{"compound": "BaMgSi", "space_group": "P4/nmm", "system": "holes", "method": "r²SCAN with spin–orbit coupling", "remark": "The undoped crystal's own electrons and holes change the coefficient by 10 μV/K or more up to 10²⁰ per cm³ at 300 K, up to 10²⁰ at 600 K and up to 10²¹ at 900 K, and the second set's often at heavier doping and lower temperature too. Those values hang on the overlap, and on giving electrons and holes the same relaxation time. r2SCAN can close a real gap. HSE06 gives these bands no gap", "Seebeck coefficient α for a doping density of 1e+18/cm³ at room temperature [μV/K]": 11, "Seebeck coefficient α for a doping density of 1e+19/cm³ at room temperature [μV/K]": 11, "Seebeck coefficient α for a doping density of 1e+20/cm³ at room temperature [μV/K]": 13, "Seebeck coefficient α for a doping density of 1e+21/cm³ at room temperature [μV/K]": 20}
{"compound": "AlCdAgTe3", "space_group": "Cm", "system": "p-type transport", "method": "HSE06 with spin–orbit coupling", "Seebeck coefficient α for a doping density of 1e+18/cm³ at room temperature [μV/K]": 445, "Seebeck coefficient α for a doping density of 1e+19/cm³ at room temperature [μV/K]": 261, "Seebeck coefficient α for a doping density of 1e+20/cm³ at room temperature [μV/K]": 124, "Seebeck coefficient α for a doping density of 1e+21/cm³ at room temperature [μV/K]": 23}
{"compound": "K2GeAs2", "space_group": "Ibam", "system": "electrons", "method": "HSE06 with spin–orbit coupling", "Seebeck coefficient α for a doping density of 1e+18/cm³ at room temperature [μV/K]": -575, "Seebeck coefficient α for a doping density of 1e+19/cm³ at room temperature [μV/K]": -378, "Seebeck coefficient α for a doping density of 1e+20/cm³ at room temperature [μV/K]": -193, "Seebeck coefficient α for a doping density of 1e+21/cm³ at room temperature [μV/K]": -71}
{"compound": "CaAu2F12", "space_group": "P-4m2", "system": "electrons", "method": "HSE06 with spin–orbit coupling", "Seebeck coefficient α for a doping density of 1e+18/cm³ at room temperature [μV/K]": -574, "Seebeck coefficient α for a doping density of 1e+19/cm³ at room temperature [μV/K]": -377, "Seebeck coefficient α for a doping density of 1e+20/cm³ at room temperature [μV/K]": -199, "Seebeck coefficient α for a doping density of 1e+21/cm³ at room temperature [μV/K]": -82}
{"compound": "Bi4CaS7", "space_group": "Cm", "system": "electron transport", "method": "r²SCAN with spin–orbit coupling", "remark": "The undoped crystal's own electrons and holes change the coefficient by 10 μV/K or more up to 10¹⁸ per cm³ at 900 K, and the second set's often at heavier doping and lower temperature too. Those values hang on the gap, and on giving electrons and holes the same relaxation time. r2SCAN usually makes a gap too narrow. HSE06 gives these bands a gap of 1.00 eV", "Seebeck coefficient α for a doping density of 1e+18/cm³ at room temperature [μV/K]": -398, "Seebeck coefficient α for a doping density of 1e+19/cm³ at room temperature [μV/K]": -208, "Seebeck coefficient α for a doping density of 1e+20/cm³ at room temperature [μV/K]": -58}
{"compound": "La2SrO4", "space_group": "Fd-3m", "system": "electron transport", "method": "r²SCAN with spin–orbit coupling", "Seebeck coefficient α for a doping density of 1e+18/cm³ at room temperature [μV/K]": -413, "Seebeck coefficient α for a doping density of 1e+19/cm³ at room temperature [μV/K]": -224, "Seebeck coefficient α for a doping density of 1e+20/cm³ at room temperature [μV/K]": -106, "Seebeck coefficient α for a doping density of 1e+21/cm³ at room temperature [μV/K]": -47}
{"compound": "IrAuSe2", "space_group": "R-3m", "system": "electron transport", "method": "r²SCAN with spin–orbit coupling", "remark": "The undoped crystal's own electrons and holes change the coefficient by 10 μV/K or more up to 10¹⁹ per cm³ at 900 K, and the second set's often at heavier doping and lower temperature too. Those values hang on the gap, and on giving electrons and holes the same relaxation time. r2SCAN usually makes a gap too narrow. HSE06 gives these bands a gap of 1.40 eV", "Seebeck coefficient α for a doping density of 1e+18/cm³ at room temperature [μV/K]": -516, "Seebeck coefficient α for a doping density of 1e+19/cm³ at room temperature [μV/K]": -320, "Seebeck coefficient α for a doping density of 1e+20/cm³ at room temperature [μV/K]": -141, "Seebeck coefficient α for a doping density of 1e+21/cm³ at room temperature [μV/K]": -39}
{"compound": "CsAlN4H8", "space_group": "P4/n", "system": "electron transport", "method": "HSE06 with spin–orbit coupling", "Seebeck coefficient α for a doping density of 1e+18/cm³ at room temperature [μV/K]": -378, "Seebeck coefficient α for a doping density of 1e+19/cm³ at room temperature [μV/K]": -190, "Seebeck coefficient α for a doping density of 1e+20/cm³ at room temperature [μV/K]": -57}